{"compound": "KAuSe₂O₈", "space_group": "P-1, #2", "system": "using the RbAuSe₂O₈ cell parameters", "method": "DFT (PBEsol)", "wavenumber of the lowest-lying optical phonon at the Brillouin zone centre (negative if imaginary) [1/cm]": 27.22, "ε_∞ (isotropic average)": 3.263, "long-wavelength index of refraction (isotropic average)": 1.806}
{"compound": "BaMgSnSe₄", "space_group": "P4/nbm, #125", "method": "PET-OMAD-S+D3(BJ) (machine-learned potential)", "wavenumber of the lowest-lying optical phonon at the Brillouin zone centre (negative if imaginary) [1/cm]": 27.44}
{"compound": "TaRu₅", "space_group": "P-62m, #189", "method": "HSE06 hybrid DFT", "wavenumber of the lowest-lying optical phonon at the Brillouin zone centre (negative if imaginary) [1/cm]": 131.2}
{"compound": "SnPbGe₂", "space_group": "Pmc2₁, #26", "system": "biaxially strained by +1.6% in the (001) plane", "method": "PET-OMAD-S (machine-learned potential)", "wavenumber of the lowest-lying optical phonon at the Brillouin zone centre (negative if imaginary) [1/cm]": 23.44}
{"compound": "LaRuCuB₂", "space_group": "I-4m2, #119", "method": "HSE12s", "wavenumber of the lowest-lying optical phonon at the Brillouin zone centre (negative if imaginary) [1/cm]": 93.76}
{"compound": "TaMoN₂", "space_group": "Pmm2, #25", "method": "HSE06 hybrid DFT", "wavenumber of the lowest-lying optical phonon at the Brillouin zone centre (negative if imaginary) [1/cm]": 184.7}
{"compound": "Ca3S2Te", "space_group": "P-3m1", "system": "-0.75% biaxial strain in the (0001) plane", "method": "r2SCAN meta-GGA", "wavenumber of the lowest-lying optical phonon at the Brillouin zone centre (negative if imaginary) [1/cm]": 96.79, "average lattice thermal conductivity at 300 K [W m⁻¹ K⁻¹]": 6.596, "lattice thermal conductivity κ_⊥ (normal to c) at 300 K [W m⁻¹ K⁻¹]": 7.073, "c-axis lattice thermal conductivity at 300 K [W m⁻¹ K⁻¹]": 5.642, "direction-averaged lattice contribution to the thermal conductivity at 300 K with every element isotopically pure [W m⁻¹ K⁻¹]": 6.824}
{"compound": "Cd₃HgSTe₃", "space_group": "P3m1, #156", "system": "-1.5% [11-20] uniaxial strain, lateral dimensions fixed", "method": "PET-MAD-S 1.6 (machine-learned potential)", "wavenumber of the lowest-lying optical phonon at the Brillouin zone centre (negative if imaginary) [1/cm]": 17.98}
{"compound": "MgLaPdAg", "space_group": "R3m, #160", "method": "SevenNet-0 (machine-learned potential)", "wavenumber of the lowest-lying optical phonon at the Brillouin zone centre (negative if imaginary) [1/cm]": 75.49}
{"compound": "NiAgIn", "space_group": "F-43m", "method": "DFT (PBEsol)", "wavenumber of the lowest-lying optical phonon at the Brillouin zone centre (negative if imaginary) [1/cm]": 132.6, "e-ph coupling constant": 0.256, "electron MFP at 300 K [nm]": 16.08}
{"compound": "BaFeRhP₂", "space_group": "I-4m2, #119", "system": "under uniaxial strain of +1% in the [001] direction", "method": "HSE06 hybrid DFT", "wavenumber of the lowest-lying optical phonon at the Brillouin zone centre (negative if imaginary) [1/cm]": 84.56}
{"compound": "Ca4H6BrCl", "space_group": "C2/m", "system": "+1.5% biaxial strain in the (010) plane, other dimensions held", "method": "r2SCAN meta-GGA", "wavenumber of the lowest-lying optical phonon at the Brillouin zone centre (negative if imaginary) [1/cm]": 91.97, "ε_∞ (isotropic average)": 4.207, "long-wavelength index of refraction (isotropic average)": 2.051}
{"compound": "Sc₃O", "space_group": "P6₃/mcm, #193", "method": "SevenNet-0 (machine-learned potential)", "wavenumber of the lowest-lying optical phonon at the Brillouin zone centre (negative if imaginary) [1/cm]": -237.0}
{"compound": "Bi₂AsN", "space_group": "P4/mmm, #123", "method": "HISS", "wavenumber of the lowest-lying optical phonon at the Brillouin zone centre (negative if imaginary) [1/cm]": -306.0}
{"compound": "Ni5SiAs", "space_group": "P4/mmm", "system": "-1% uniaxial strain along [001]", "method": "HSE06 hybrid DFT", "wavenumber of the lowest-lying optical phonon at the Brillouin zone centre (negative if imaginary) [1/cm]": 143.1}
{"compound": "MgZn₄Se₃Te₂", "space_group": "Cm, #8", "method": "DFT (PBEsol)", "wavenumber of the lowest-lying optical phonon at the Brillouin zone centre (negative if imaginary) [1/cm]": 46.40}
{"compound": "Sr₆SnGeNF", "space_group": "F-43m, #216", "system": "using the Sr₆SnPbNF cell parameters", "method": "r2SCAN meta-GGA", "wavenumber of the lowest-lying optical phonon at the Brillouin zone centre (negative if imaginary) [1/cm]": -38.34}
{"compound": "Zn₂Pb₃Te₅", "space_group": "I-4m2, #119", "method": "r2SCAN meta-GGA", "wavenumber of the lowest-lying optical phonon at the Brillouin zone centre (negative if imaginary) [1/cm]": -26.24}
{"compound": "orthorhombic Sb₂S₃", "system": "under uniaxial strain of +1% in the [001] direction", "method": "HSE06+D3", "wavenumber of the lowest-lying optical phonon at the Brillouin zone centre (negative if imaginary) [1/cm]": 18.54}
{"compound": "Cu₆ZnGe", "space_group": "P-6m2, #187", "method": "SevenNet-0 (machine-learned potential)", "wavenumber of the lowest-lying optical phonon at the Brillouin zone centre (negative if imaginary) [1/cm]": 61.51}
{"compound": "Al₇As₂Sb₅", "space_group": "R3m, #160", "method": "DFT (PBEsol)", "wavenumber of the lowest-lying optical phonon at the Brillouin zone centre (negative if imaginary) [1/cm]": 30.54, "average lattice thermal conductivity at 300 K [W m⁻¹ K⁻¹]": 23.73, "lattice thermal conductivity κ_⊥ (normal to c) at 300 K [W m⁻¹ K⁻¹]": 26.13, "c-axis lattice thermal conductivity at 300 K [W m⁻¹ K⁻¹]": 18.92, "direction-averaged lattice contribution to the thermal conductivity at 300 K with every element isotopically pure [W m⁻¹ K⁻¹]": 24.05}
{"compound": "LaInC", "space_group": "P4/nmm", "method": "DFT (PBEsol)", "wavenumber of the lowest-lying optical phonon at the Brillouin zone centre (negative if imaginary) [1/cm]": -65.24}
{"compound": "In₄AlP₄Sb", "space_group": "Imm2, #44", "method": "PET-OMAD-S (machine-learned potential)", "wavenumber of the lowest-lying optical phonon at the Brillouin zone centre (negative if imaginary) [1/cm]": 39.80}
{"compound": "MgTi2Rh3", "space_group": "P4/mmm", "method": "HISS", "wavenumber of the lowest-lying optical phonon at the Brillouin zone centre (negative if imaginary) [1/cm]": 103.5}